First-principles data

With RPBE, we obtain for Ru diffusion along the Σ9 (221)[1-10] symmetric tilt grain boundary in fcc Rh (remark: the same calculation in r2SCAN missed its lab check; not relaxed in its magnetic state) a ΔE_seg (reference: most stable solute site in bulk Rh, negative = segregation favored) of -0.04 eV. With RPBE, we obtain for diffusion of F along the coincidence interface between Rh(111) and Ti-terminated TiN(111) (16:13 surface unit cells, twist angle 13.9°, in-plane strain in TiN of -0.4% and -0.4%) (remark: the same calculation in r2SCAN missed its lab check; an idealized interface) a ΔE_seg (reference: most stable solute site in bulk Rh, negative = segregation favored) of -2.03 eV.